Within DFT (LDA), B4P3As in I-42m, No. 121 is found to have a calculated band gap of 1.2 eV.
BNH5Br in Cmc21, No. 36 was studied in r²SCAN+D3(BJ), where its onset of strong absorption (10 per μm) equals 6.431 eV, its reflectance at 589 nm equals 7.106 %, its refractive index at 589 nm equals 1.727, its extinction coefficient at 589 nm equals 0.000, its refractive index at 193 nm equals 2.250 and its extinction coefficient at 193 nm equals 0.144.
Within rev-vdW-DF2, Li2Bi2ZrO4Se2 in I4/mmm, No. 139 (remark: doubtful) is found to have a hole mass (harmonic mean over directions) of 0.704 m_e.
Within DFT (LDA), zirconium ditelluride (ZrTe2) in P63mc, No. 186 is found to have a density of states within about 0.2 eV of the Fermi level of 0.367 states/eV per atom.
Within DFT-r2SCAN, MnNi6Mg in P-6m2, No. 187 is found to have a volume of 12 Å³/atom.
Within DFT-PBEsol, Cd2SnS3 in C2/m, No. 12 (C2/m order) is found to have an energy of formation of -0.5 eV/atom.
BaBiSe3 in P-1, No. 2 was studied in DFT-HSE06 (remark: doubtful: it includes the strain energy of another functional's geometry), where its energy of formation equals -1.0 eV/atom.
In7Te10 in R32, No. 155 (at 6 GPa) was studied in DFT-r2SCAN, where its change in volume equals -17.50 %.